crystal & space group & method & result & lab value \\
\hline
Cu$_2$BeSiS$_4$ & Pmn2$_1$ & PBE & formation energy -0.60 eV per atom & - \\
Ra$_2$YPaO$_6$ & I4/m & HSE06 & calculated band gap 5.53 eV & - \\
RbClO4 & I-42m & rev-vdW-DF2 & formation energy -0.69 eV per atom & RbClO4 (Pnma): formation enthalpy = -437.19 kJ/mol, or -0.7552 eV/atom (298 K) \\
Cs2O & I41/amd & PBEsol & net magnetic moment 0.00 μB per atom & - \\
LiSrP & P63/mmc & r2SCAN+rVV10 & density 3.16 g/cm³; energy above competing phases -72 meV/atom; cohesive energy 3.53 eV/atom & - \\
CaNiMn$_2$O$_5$ & P2$_1$/m & r2SCAN & formation energy -2.15 eV per atom & - \\
LiAlS$_2$ (lithium aluminum disulfide) & P2$_1$2$_1$2$_1$ & r2SCAN & formation energy -1.44 eV per atom & - \\
CoCO3 & R-3c & r2SCAN & largest altermagnetic splitting 0.13 eV; lead of the best altermagnetic order over the best other 4.5 meV per magnetic atom & - \\
Mn$_3$CoNi$_3$Sn & Pmm2 & PBE & net magnetic moment 1.71 μB per atom & - \\
Cs$_2$AuBr & P4/mmm & r2SCAN+rVV10 & volume 37.9 Å³ per atom & - \\
Ce$_2$Mg$_8$As$_7$ & R$\bar{3}$m & r2SCAN & calculated band gap 0.00 eV & - \\
HfTa$_2$IrGe & P4/nmm & PBE & density 14.99 g/cm³; energy above competing phases 77 meV/atom; cohesive energy 7.27 eV/atom; states at Fermi level 0.65 per eV per atom & - \\
Pd$_2$HgIn & Fm$\bar{3}$m & r2SCAN & formation energy -0.40 eV per atom & - \\
Ni$_2$Al & I4/mmm & r2SCAN & formation energy -0.43 eV per atom & - \\
Si$_2$HBr & P3m1 & optB86b-vdW & density 2.61 g/cm³; energy above competing phases 67 meV/atom & - \\
NaScS$_2$ & Fd$\bar{3}$m & DD-r2SCANH & calculated band gap 3.05 eV & - \\